Computed values

With PBE, we obtain for neutral Sb(In) (site 4 of 4) in As4In6PSb [No. 8] (36-site supercell, all Δμ = 0 relative to the elemental phases) (remark: doubtful: it includes the strain energy of another functional's geometry) a formation enthalpy of 1.70 eV.